## YbCuSb in #194
r²SCAN results
remark: doubtful
DOS near E<sub>F</sub> (about ±0.4 eV): 4.264 states/eV per atom

## Pb<sub>2</sub>CdSn<sub>3</sub>S<sub>6</sub> in #2, point defect V<sub>Sn</sub><sup>×</sup> (5-fold site), 36-atom cell, from the pure elements
N12 results
remark: doubtful: it includes the strain energy of another functional's geometry
E<sub>f</sub>: 0.91 eV

## Sr2Cu2SSeF2 in P4mm, Mn substituting for Cu, 1 in 8
r²SCAN+rVV10 results
substitutional energy: 0.52 eV

## U<sub>2</sub>RuC<sub>2</sub> in #139, (0 0 1) face, 18.5 Å film
PBEsol results
γ<sub>surf</sub>: 2.22 J/m^2

## Cd<sub>2</sub>SnS<sub>2</sub>Se in #156, (11-20) face, 5.9 Å film
PET-OMat-S (machine-learned potential) results
γ<sub>surf</sub>: 0.43 J/m^2

## CoAl<sub>12</sub> in #204
MACE-MPA-0 (machine-learned potential) results
volume: 15.9 Å³/atom

## Pd<sub>4</sub>AuSnAs<sub>2</sub> in #71
rev-vdW-DF2 results
remark: doubtful: it includes the strain energy of another functional's geometry
enthalpy of formation: -0.17 eV/atom

## BaSrPtO<sub>3</sub> in #12, (1 0 0) face, 6.5 Å film
r²SCAN results
electron affinity: 1.38 eV